Within HSE06 + one-dimensional multiphonon theory, S on O's site next to interstitial H in α-quartz SiO2 (P3221) (net spin 1 μB at charge 0 and 0 μB at charge -1, in a metastable form at charge -1) (remark: one charge is never the lowest (negative U); one vibration describes it poorly; near or past the s-wave limit, so it only shows fast capture; such values missed their lab check badly, and real capture can be far faster) is found to have an electron-capture cross section of the 0 charge state at room temperature, direct multiphonon process of 1.1e-13 cm², an electron-capture cross section of the 0 charge state at 150 K, direct multiphonon process of 1.4e-13 cm², an electron-capture cross section of the 0 charge state at 450 K, direct multiphonon process of 9.2e-14 cm², an electron trapping coefficient at room temperature via direct multiphonon emission, trap charge state 0 prior to capture of 1.8e-06 cm³/s and an Eσ for electron capture near 300 K, initial charge state q = 0 of -0.01 eV.
Au_In in bixbyite In2O3 (No. 206) (on the In site with 6 O neighbours at a mean 2.19 Å, net spin 1 μB at charge +1 and 0 μB at charge 0, in a metastable form at charge +1) was studied in HISS + one-dimensional multiphonon theory with HSE06 coupling (remark: one charge is never the lowest (negative U); other routes probably dominate; such values missed their lab check badly, and real capture can be far faster), where its electron-capture cross section of the +1 charge state at room temperature, direct multiphonon process equals 1.5e-16 cm².
Pd_Sn in rutile SnO2 (net spin 0 μB at charge 0 and 1 μB at charge -1) was studied in DD-r2SCAN + one-dimensional multiphonon theory with HSE06 coupling (remark: the carrier changes its orbital on the way; from an extrapolated curve; such values missed their lab check badly, and real capture can be far faster), where its electron-capture cross section of the 0 charge state at room temperature, direct multiphonon process equals 1.2e-15 cm².
Within HSE06 + one-dimensional multiphonon theory, the P_Si–V_C complex in 4H-SiC (on the hexagonal site of Si and the quasi-cubic site of C, net spin 0 μB at charge +3 and 1 μB at charge +2, in a metastable form at charge +2) (remark: the pair isn't bound at some charges; the repulsion is overstated; such values missed their lab check badly, and real capture can be far faster) is found to have a hole capture cross-section σp at room temperature via direct multiphonon emission, defect charge q = +2 before capture of 5e-19 cm², a hole capture cross-section σp at 150 K via direct multiphonon emission, defect charge q = +2 before capture of 1.9e-20 cm², a hole capture cross-section σp at 450 K via direct multiphonon emission, defect charge q = +2 before capture of 2.3e-18 cm², a nonradiative hole capture coefficient at room temperature, direct multiphonon emission, for a centre initially in charge state +2 of 4.6e-12 cm³/s and a local Arrhenius activation energy of the cross-section for capturing a hole at charge +2, near 300 K of 0.11 eV.
F on O's site next to interstitial H in alpha-Al2O3 (R-3c) (net spin 1 μB at charge +1 and 0 μB at charge 0) was studied in HISS + one-dimensional multiphonon theory with HSE06 coupling (remark: one charge is never the lowest (negative U); one vibration describes it poorly; other routes probably dominate; such values missed their lab check badly, and real capture can be far faster), where its electron-capture cross section of the +1 charge state at room temperature, direct multiphonon process equals 1.6e-19 cm².
Within HISS + one-dimensional multiphonon theory with HSE06 coupling, Mg_Ti in anatase TiO2 (No. 141) (net spin 2 μB at charge +2 and 1 μB at charge +1) (remark: the same atoms are lower as another defect; the host also self-traps holes; from an extrapolated curve; such values missed their lab check badly, and real capture can be far faster) is found to have a hole capture cross-section σp at room temperature via direct multiphonon emission, defect charge q = +1 before capture of 1.3e-15 cm².
The Li_Ga–Sc_Ga complex in wurtzite GaN (No. 186) (net spin 1 μB at charge -1 and 0 μB at charge -2) was studied in DD-r2SCAN + one-dimensional multiphonon theory with HSE06 coupling (remark: other routes probably dominate; depends on where the coupling is taken; such values missed their lab check badly, and real capture can be far faster), where its electron-capture cross section of the -1 charge state at room temperature, direct multiphonon process equals 1.3e-24 cm².
C on O's site next to interstitial H in β-Ga2O3 (C2/m) (on the O site with 3 Ga neighbours at a mean 1.91 Å, net spin 1 μB at charge 0 and 0 μB at charge -1) was studied in r2SCAN + one-dimensional multiphonon theory with HSE06 coupling (remark: one charge is never the lowest (negative U); other routes probably dominate; depends on where the coupling is taken; such values missed their lab check badly, and real capture can be far faster), where its electron-capture cross section of the 0 charge state at room temperature, direct multiphonon process equals 8.8e-19 cm².
Within HSE06 + one-dimensional multiphonon theory, Ir_Si in zinc-blende Si0.5Ge0.5 (an ordered alloy, net spin 0 μB at charge +1 and 1 μB at charge 0) (remark: from an extrapolated curve; other routes probably dominate; such values missed their lab check badly, and real capture can be far faster) is found to have an electron-capture cross section of the +1 charge state at room temperature, direct multiphonon process of 2.9e-20 cm², an electron-capture cross section of the +1 charge state at 150 K, direct multiphonon process of 1.2e-23 cm², an electron-capture cross section of the +1 charge state at 450 K, direct multiphonon process of 1.2e-18 cm², an electron trapping coefficient at room temperature via direct multiphonon emission, trap charge state +1 prior to capture of 5.9e-13 cm³/s and an Eσ for electron capture near 300 K, initial charge state q = +1 of 0.27 eV.
A vacancy of Hf next to a vacancy of O in monoclinic HfO2 (P21/c) (on the O site with 3 Hf neighbours at a mean 2.08 Å, net spin 0 μB at charge -2 and 1 μB at charge -3, in a metastable form at charge -2) was studied in DD-r2SCAN + one-dimensional multiphonon theory with HSE06 coupling (remark: such values missed their lab check badly, and real capture can be far faster), where its electron-capture cross section of the -2 charge state at room temperature, direct multiphonon process equals 9.8e-19 cm².
Ir on Al's site in wurtzite AlN (P63mc) (net spin 0 μB at charge +2 and 1 μB at charge +1) was studied in HSE06 + one-dimensional multiphonon theory (remark: other routes probably dominate; such values missed their lab check badly, and real capture can be far faster), where its hole capture cross-section σp at room temperature via direct multiphonon emission, defect charge q = +1 before capture equals 2e-23 cm², its hole capture cross-section σp at 150 K via direct multiphonon emission, defect charge q = +1 before capture equals 1.6e-24 cm², its hole capture cross-section σp at 450 K via direct multiphonon emission, defect charge q = +1 before capture equals 9.4e-23 cm², its nonradiative hole capture coefficient at room temperature, direct multiphonon emission, for a centre initially in charge state +1 equals 1.9e-16 cm³/s and its local Arrhenius activation energy of the cross-section for capturing a hole at charge +1, near 300 K equals 0.10 eV.
Within HSE06 + one-dimensional multiphonon theory, Ir_Ga in zinc-blende GaAs (net spin 2 μB at charge 0 and 3 μB at charge -1) (remark: the spin is unsure; other routes probably dominate; such values missed their lab check badly, and real capture can be far faster) is found to have an electron-capture cross section of the 0 charge state at room temperature, direct multiphonon process of 5.9e-19 cm², an electron-capture cross section of the 0 charge state at 150 K, direct multiphonon process of 1.3e-20 cm², an electron-capture cross section of the 0 charge state at 450 K, direct multiphonon process of 4e-18 cm², an electron trapping coefficient at room temperature via direct multiphonon emission, trap charge state 0 prior to capture of 2.8e-11 cm³/s and an Eσ for electron capture near 300 K, initial charge state q = 0 of 0.14 eV.
A vanadium-for-zinc substitution in zinc-blende ZnS (No. 216) (net spin 2 μB at charge +1 and 3 μB at charge 0) was studied in r2SCAN + one-dimensional multiphonon theory with HSE06 coupling (remark: other routes probably dominate; such values missed their lab check badly, and real capture can be far faster), where its hole capture cross-section σp at room temperature via direct multiphonon emission, defect charge q = 0 before capture equals 1.5e-23 cm².
Within HSE06 + one-dimensional multiphonon theory, Fe on Mg's site in MgO (Fm-3m) (net spin 4 μB at charge +2 and 5 μB at charge +1) (remark: other routes probably dominate; such values missed their lab check badly, and real capture can be far faster) is found to have a hole capture cross-section σp at room temperature via direct multiphonon emission, defect charge q = +1 before capture of 3.1e-24 cm², a hole capture cross-section σp at 450 K via direct multiphonon emission, defect charge q = +1 before capture of 3.8e-23 cm², a nonradiative hole capture coefficient at room temperature, direct multiphonon emission, for a centre initially in charge state +1 of 2.4e-17 cm³/s and a local Arrhenius activation energy of the cross-section for capturing a hole at charge +1, near 300 K of 0.17 eV.
Within r2SCAN + one-dimensional multiphonon theory with HSE06 coupling, Cl_O in m-ZrO2 (on the O site with 3 Zr neighbours at a mean 2.09 Å, net spin 1 μB at charge 0 and 0 μB at charge -1) (remark: one charge would lose its carrier to a band; such values missed their lab check badly, and real capture can be far faster) is found to have an electron-capture cross section of the 0 charge state at room temperature, direct multiphonon process of 1e-15 cm².
Ge_Hf in hafnon (HfSiO4) (net spin 1 μB at charge -1 and 0 μB at charge -2) was studied in r2SCAN + one-dimensional multiphonon theory with HSE06 coupling (remark: one charge is never the lowest (negative U); the repulsion is overstated; such values missed their lab check badly, and real capture can be far faster), where its electron-capture cross section of the -1 charge state at room temperature, direct multiphonon process equals 1.5e-23 cm².
Within HISS + one-dimensional multiphonon theory with HSE06 coupling, As_Ga in zinc-blende GaP (No. 216) (net spin 0 μB at charge 0 and 1 μB at charge -1) (remark: such values missed their lab check badly, and real capture can be far faster) is found to have an electron-capture cross section of the 0 charge state at room temperature, direct multiphonon process of 7.7e-16 cm².
C_La in hexagonal La2O3 (No. 164) (net spin 2 μB at charge -3 and 1 μB at charge -4) was studied in HISS + one-dimensional multiphonon theory with HSE06 coupling (remark: the same atoms are lower as another defect; such values missed their lab check badly, and real capture can be far faster), where its electron-capture cross section of the -3 charge state at room temperature, direct multiphonon process equals 5.2e-19 cm².
The Se_Si–Ni_i complex in diamond cubic Si (net spin 1 μB at charge +1 and 0 μB at charge 0) was studied in HISS + one-dimensional multiphonon theory with HSE06 coupling (remark: other routes probably dominate; such values missed their lab check badly, and real capture can be far faster), where its electron-capture cross section of the +1 charge state at room temperature, direct multiphonon process equals 4.7e-22 cm².
Se_i in zinc-blende ZnSe (net spin 1 μB at charge +1 and 0 μB at charge 0) was studied in r2SCAN + one-dimensional multiphonon theory with HSE06 coupling (remark: from an extrapolated curve; such values missed their lab check badly, and real capture can be far faster), where its hole capture cross-section σp at room temperature via direct multiphonon emission, defect charge q = 0 before capture equals 2.8e-16 cm².
Al_Ti in tetragonal SrTiO3 (No. 140) (net spin 1 μB at charge 0 and 0 μB at charge -1) was studied in DD-r2SCAN + one-dimensional multiphonon theory with HSE06 coupling (remark: one charge is never the lowest (negative U); depends on the cell's size; may include a distortion of the host itself; from an extrapolated curve; other routes probably dominate; such values missed their lab check badly, and real capture can be far faster), where its hole capture cross-section σp at room temperature via direct multiphonon emission, defect charge q = -1 before capture equals 1.2e-14 cm².
Within HISS + one-dimensional multiphonon theory with HSE06 coupling, the C_N–H_i complex in beta-Si3N4 (on the N site with 3 Si neighbours at a mean 1.74 Å, net spin 1 μB at charge -1 and 0 μB at charge -2, in a metastable form at charge -1) (remark: one charge is never the lowest (negative U); the pair isn't bound at some charges; one vibration describes it poorly; such values missed their lab check badly, and real capture can be far faster) is found to have an electron-capture cross section of the -1 charge state at room temperature, direct multiphonon process of 2.5e-18 cm².
Within HISS + one-dimensional multiphonon theory with HSE06 coupling, V_Zr in zircon (ZrSiO4) (net spin 1 μB at charge +1 and 0 μB at charge 0) (remark: from an extrapolated curve; near or past the s-wave limit, so it only shows fast capture; such values missed their lab check badly, and real capture can be far faster) is found to have a hole capture cross-section σp at room temperature via direct multiphonon emission, defect charge q = 0 before capture of 3.5e-14 cm².
Cr_Ge in argutite (GeO2) (net spin 2 μB at charge 0 and 3 μB at charge -1) was studied in HSE06 + one-dimensional multiphonon theory (remark: other routes probably dominate; such values missed their lab check badly, and real capture can be far faster), where its hole capture cross-section σp at room temperature via direct multiphonon emission, defect charge q = -1 before capture equals 2.5e-15 cm², its hole capture cross-section σp at 150 K via direct multiphonon emission, defect charge q = -1 before capture equals 4.4e-15 cm², its hole capture cross-section σp at 450 K via direct multiphonon emission, defect charge q = -1 before capture equals 2.2e-15 cm², its nonradiative hole capture coefficient at room temperature, direct multiphonon emission, for a centre initially in charge state -1 equals 2.6e-08 cm³/s and its local Arrhenius activation energy of the cross-section for capturing a hole at charge -1, near 300 K equals -0.01 eV.